Computed values

Pb3Si (space group R3m); DFT (r2SCAN); D_calc: 7.548 g/cc; mean nearest-neighbor separation: 2.767 Å; a: 4.606 Å; c-axis lattice parameter: 23.33 Å; mean Pb-site bond distance (CN = 4): 2.896 Å
gamma-Ge3N4 (space group Fd-3m); DFT-LDA; D_calc: 6.639 g/cc; mean nearest-neighbor separation: 1.914 Å; a: 8.184 Å; avg. 1NN shell distance (Ge site): 1.958 Å [lab value: density = 6.57 g/cm³ (γ, spinel), a = 8.213 Å (γ, spinel)]
Fe2RuNi (space group R-3m); DFT (PBEsol); D_calc: 9.725 g/cc; mean nearest-neighbor separation: 2.496 Å; a: 2.558 Å; c-axis lattice parameter: 24.55 Å; mean Ru-site bond distance (CN = 12): 2.564 Å
Tl3VSe4 (space group I-43m), -4.5% biaxial strain in the (001) plane; DFT (PBEsol); D_calc: 7.716 g/cc; mean nearest-neighbor separation: 2.569 Å; shortest center-to-vertex distance in the Se coordination polyhedron: 2.270 Å; distance from selenium to the furthest atom in its first coordination sphere: 2.270 Å; lattice strain perpendicular to the (001) planes: 3.357 %